First-principles data

BaYB12 (P4/mmm), neutral Y interstitial, 28-atom cell, from the pure elements
functional: SevenNet-l3i5 (machine-learned potential)
formation energy: 4.04 eV

Cs2Se, (010) thin film, about 10 Å thick, with Rb for the outermost Cs
functional: hybrid DFT (HSE06)
calculated band gap: 2.42 eV

CoLa2Ba (P-3m1), (11-20) surface, 10.1 Å film
functional: r2SCAN+rVV10
surface energy σ: 0.81 J/m^2

Sr3As2 (Immm)
functional: DFT (PBEsol)
mean atomic volume: 38.9 Å³ per atom

Mg3Al13 (Amm2)
functional: DFT (PBEsol)
density of states within about 0.4 eV of the Fermi energy: 0.360 states/eV per atom

Ni6Ge2Si (P-62m), (10-10) surface, 5.6 Å film
functional: optPBE-vdW
density of states within about 0.2 eV of the Fermi energy: 0.619 states/eV per atom

Mg14YMn (P-6m2)
functional: hybrid DFT (HSE06)
density of states within about 0.4 eV of the Fermi energy: 0.407 states/eV per atom
spin polarization ratio near the Fermi energy: -3.95 %
highest spin moment of any atom: 4.648 μB

Pb5SnTe6 (P-3m1), Bi substituting for Pb (site 1 of 3), 1 in 15
functional: DFT (r2SCAN)
unit-cell edge length a: 4.597 Å
unit-cell parameter c: 22.58 Å
average distance from the dopant site to its 6 nearest neighbors: 3.201 Å
ΔV/V (per-atom volumes): -0.164 %

ordered PbSe0.75Te0.25 (Fmmm)
functional: hybrid DFT (HSE06)
unit-cell edge length a: 8.843 Å
b-axis length: 12.52 Å
unit-cell parameter c: 17.73 Å
density: 8.079 g cm⁻³
average nearest-neighbor distance: 3.095 Å
mean nearest-neighbour (NN) distance of selenium for a coordination number of 6: 3.112 Å

Ga2IrSc (P21/m)
functional: PET-OMAD-S (machine-learned potential)
mean atomic volume: 16.4 Å³ per atom

BiScO4 (Cmmm)
functional: MACE-MPA-0 (machine-learned potential)
Voigt–Reuss–Hill shear modulus: 67.45 GPa
Young's modulus (Voigt–Reuss–Hill average): 174.6 GPa
ν (Hill average): 0.294
aggregate compressional wave velocity V_P: 5.948 km/s
polycrystalline transverse sound velocity: 3.213 km/s
elastic Debye temperature θ_D: 448.8 K

Ni5Fe2 (R-3m), (11-20) surface, 3.7 Å film
functional: DFT (PBEsol)
surface energy σ: 2.66 J/m^2

Hf3N (P6322)
functional: DFT (PBEsol)
C33: 297.8 GPa
C44: 83.80 GPa
ν (Hill average): 0.282
aggregate compressional wave velocity V_P: 4.520 km/s
polycrystalline transverse sound velocity: 2.492 km/s
elastic Debye temperature θ_D: 321.6 K

RuPtNi3Al5 (P4mm), (110) surface, 6.3 Å film
functional: HSE12
remark: doubtful: it includes the strain energy of another functional's geometry
surface energy σ: 1.84 J/m^2

Te3SeO8 (C2)
functional: DFT (r2SCAN)
m_e*: 1.06 m_e

Al5Cu4Rh (P4/m), (101) surface, 10.9 Å film
functional: PET-MAD-S 1.6 (machine-learned potential)
surface energy σ: 1.55 J/m^2

ordered ZrTa1.5Nb0.5N (P4mm)
functional: r2SCAN+D3(BJ)-ATM
density of states within about 0.4 eV of the Fermi energy: 0.617 states/eV per atom
E_mix (ref. ZrNb2N and ZrTa2N, both P4/nmm): 0.395 meV/atom

AgAuSb2Te2 (Cm)
functional: PET-OMat-S (machine-learned potential)
Voigt–Reuss–Hill shear modulus: 14.23 GPa
Young's modulus (Voigt–Reuss–Hill average): 35.93 GPa
E_mix (ref. AgSbTe and AuSbTe, both C2/m): 3.531 meV/atom
ν (Hill average): 0.262
aggregate compressional wave velocity V_P: 2.402 km/s
polycrystalline transverse sound velocity: 1.363 km/s

Pb3MgS2Se2 (R3m), (11-20) surface, 10.3 Å film
functional: DFT (r2SCAN)
ionization potential: 4.73 eV

ordered In0.6Al0.2Ga0.2P (C2221)
functional: SevenNet-0 (machine-learned potential)
bulk modulus B: 64 GPa

Li4Mn2Br7Cl (Imm2), far pair
functional: mBEEF
remark: doubtful: it includes the strain energy of another functional's geometry
E_int of the pair (< 0 for attraction): 0.022 eV

Ni3RuCu3Mo (Pmm2)
functional: DFT (r2SCAN)
density: 9.770 g cm⁻³
average nearest-neighbor distance: 2.489 Å
unit-cell edge length a: 2.524 Å
b-axis length: 8.355 Å
unit-cell parameter c: 4.544 Å
mean nearest-neighbour (NN) distance of ruthenium for a coordination number of 12: 2.567 Å

NbWSi2C4 (P3m1), neutral W vacancy, 32-atom cell
functional: hybrid DFT (HSE06)
density of states within about 0.4 eV of the Fermi energy: 0.157 states/eV per atom

Pt4Ni4Fe (I4/mmm)
functional: PET-OMat-S (machine-learned potential)
C44: 120.4 GPa
frequency of the highest optical mode at Γ in the computed cell: 255.7 cm^-1
E_mix (ref. Fe5Pt4 and Ni5Pt4, both I4/mmm): -56.50 meV/atom
ν (Hill average): 0.303
aggregate compressional wave velocity V_P: 4.589 km/s
polycrystalline transverse sound velocity: 2.438 km/s

Y2Hf2Ir3 (R-3m)
functional: HISS
calculated band gap: 0.00 eV

ScMnFeB2 (I-4m2)
functional: hybrid DFT (HSE06)
density of states within about 0.4 eV of the Fermi energy: 0.359 states/eV per atom
spin polarization ratio near the Fermi energy: -13.41 %
highest spin moment of any atom: 2.667 μB

B2 AlPd
functional: EAM (force field)
mean atomic volume: 16.1 Å³ per atom

Ga2Ni4La3 (C2/m)
functional: DFT (r2SCAN)
unit-cell edge length a: 10.29 Å
b-axis length: 4.229 Å
unit-cell parameter c: 8.176 Å

PdIrRu (P3m1), (11-20) surface, 5.4 Å film
functional: DFT (r2SCAN)
E_vac − E_F: 4.87 eV

ScIn2Se4 (R-3m)
functional: BEEF-vdW
heat of formation: -0.86 eV/atom

SbAuF6 (P-1), H substituting for F (site 2 of 3), 1 in 24
functional: HSE03
calculated largest eigenvalue gap in the neighborhood of the Fermi level: 3.126 eV
calculated E_LUMO − E_HOMO: 3.126 eV

ilmenite-type TiNiO3
functional: DFT (PBEsol)
remark: not the ground state
highest spin moment of any atom: 1.478 μB
measured: ordered moment = 2.3 μB (for Ni, neutron diffraction)